A (10-10) slab of YScSb2 [P-3m1] (14.5 Å thick) was studied in MACE-MPA-0 (machine-learned potential), where its surface energy per unit area equals 0.7 J/m2. A (10-11) slab of AlB2-type MgB2 (12.7 Å thick) was studied in rMS-RPBEl (remark: doubtful: it includes the strain energy of another functional's geometry), where its surface energy per unit area equals 1.8 J/m2. A (001) slab of TbNiAl2 [Cmcm] (6.8 Å thick) was studied in PET-OMat-S (machine-learned potential), where its surface energy per unit area equals 1.6 J/m2. A (010) slab of Ti3Ru [Immm] (4.4 Å thick) was studied in r2SCAN+rVV10, where its surface energy per unit area equals 2.4 J/m2. Within r2SCAN meta-GGA, a (101) slab of CdCoOS [P4/nmm] (10.2 Å thick) is found to have a surface energy per unit area of 0.3 J/m2. Within HSE06 hybrid DFT, the (001) surface of IrGa2O6 [Pnnm] (12.5 Å film) (remark: doubtful: it includes the strain energy of another functional's geometry) is found to have a surface energy per unit area of 1.5 J/m2. Within HSE06 hybrid DFT, a (001) slab of CaAg2Sn [Pmmn] (10.6 Å thick) (remark: doubtful: it includes the strain energy of another functional's geometry) is found to have a surface energy per unit area of 0.6 J/m2. Within HISS+SOC, a (110) slab of TiPt2Al [P4/mmm] (8.0 Å thick) (remark: doubtful: it includes the strain energy of another functional's geometry) is found to have a surface energy per unit area of 1.9 J/m2. A (110) slab of Mg2NiAg [Fm-3m] (11.1 Å thick) was studied in DFT (PBEsol), where its surface energy per unit area equals 1.1 J/m2. Within DFT (PBEsol), a (100) slab of CaPdBN [P4/nmm] (16.8 Å thick) is found to have a surface energy per unit area of 1.4 J/m2. Within r2SCAN meta-GGA, a (010) slab of LaO2 [Amm2] (7.4 Å thick) is found to have a surface energy per unit area of 1.2 J/m2. A (100) slab of PbCd4Te5 [Imm2] (9.2 Å thick) was studied in HSE06 hybrid DFT, where its surface energy per unit area equals 0.2 J/m2. The (311) surface of Ni3Si [Pm-3m] (5.2 Å film) was studied in r2SCAN meta-GGA, where its surface energy per unit area equals 2.5 J/m2. A (010) slab of RaAg2SnSe4 [I222] (11.3 Å thick) was studied in HISS (remark: doubtful: it includes the strain energy of another functional's geometry), where its surface energy per unit area equals 0.2 J/m2. A (010) slab of TiIrO4 [Pmn21] (9.1 Å thick) was studied in MACE-MPA-0 (machine-learned potential), where its surface energy per unit area equals 0.8 J/m2. Within PET-MAD-S 1.6 (machine-learned potential), the (100) surface of Hf2Nb2CN2 [Imm2] (8.8 Å film) is found to have a surface energy per unit area of 1.8 J/m2. The (10-10) surface of BaMgAu [P-62m] (21.0 Å film) was studied in DFT (PBEsol), where its surface energy per unit area equals 0.6 J/m2. Within PET-OMat-S (machine-learned potential), a (100) slab of MgTaGe [P4/nmm] (11.9 Å thick) is found to have a surface energy per unit area of 1.6 J/m2. The (11-20) surface of AgInSe2 [R-3m] (7.9 Å film) was studied in PET-OMat-S (machine-learned potential), where its surface energy per unit area equals 0.1 J/m2. Within HSEsol, a (010) slab of Sr2HgAsSb [Cmc21] (16.7 Å thick) (remark: doubtful: it includes the strain energy of another functional's geometry) is found to have a surface energy per unit area of 0.7 J/m2. Within optB88-vdW, a (001) slab of Ca2RhN2 [I4/mmm] (18.4 Å thick) is found to have a surface energy per unit area of 1.0 J/m2. A (100) slab of Sr2GdO4 [Pbam] (12.2 Å thick) was studied in r2SCAN meta-GGA, where its surface energy per unit area equals 1.3 J/m2. A (11-20) slab of ordered Hf0.5Zr0.5B2 [P6/mmm] (4.7 Å thick) was studied in r2SCAN+SOC (remark: doubtful: it includes the strain energy of another functional's geometry), where its surface energy per unit area equals 3.5 J/m2. The (100) surface of ScPd4Au3 [I4/mmm] (4.1 Å film) was studied in r2SCAN meta-GGA, where its surface energy per unit area equals 1.5 J/m2.